formula, space group, system, functional, remark, result
Mg3ZnO4, Pm-3m, -, DFT-r2SCAN, -, bulk modulus 173 GPa
B2 MnNi, Pm-3m, -, "r2SCAN, Reuss's bound at 300 K", -, Reuss bulk modulus at 300 K by r2SCAN 146.6 GPa
Mg3Ir2P2, Cmcm, -, DFT-PBEsol, -, "resistivity at 300 K of a square wire 8 nm wide, with spin-orbit coupling 80.0 μΩ cm"
HfPd5, Cmmm, -, DFT-r2SCAN, -, bulk modulus 185 GPa
La4N3F, Cmmm, -, "phonons alone in r2SCAN, at 300 K", -, "mean free path of electrons at 300 K in r2SCAN, with any correction for spin-orbit coupling 5.5 nm; phonon-limited resistivity at 300 K 32.61 μΩ cm"
LuPt2Si2, I4/mmm, -, "r2SCAN, for the best-conducting or the mean polarisation", above a zero of ε1 at 2.92 eV that is too damped to count, energy of the lowest plasmon for the best-conducting or the mean polarisation 17.06 eV
Ti8C5, R-3m, -, r2SCAN with the coupling to phonons, -, "Sommerfeld coefficient γ in r2SCAN, with any correction for spin-orbit coupling 11.06 mJ/(mol K²)"
delta′-dititanium nitride, -, -, "r2SCAN, Reuss's bound at 300 K", -, Reuss bulk modulus at 300 K by r2SCAN 184.5 GPa
La5Ru2, C2/c, -, DFT-r2SCAN, -, calculated band gap 0.00 eV
RaMgCrF7, P21/c, "(1 0 0) surface, treated as non-magnetic", r2SCAN+U, -, surface energy 0.56 J/m2
Co7Ni3, Amm2, -, DFT-r2SCAN, -, net moment 1.51 μB/atom
Ti3SiN2, P63/mmc, -, "phonons alone in r2SCAN, at 300 K", -, "mean free path of electrons at 300 K in r2SCAN, with any correction for spin-orbit coupling 3.5 nm; phonon-limited resistivity at 300 K in r2SCAN, with any correction for spin-orbit coupling 52.71 μΩ cm"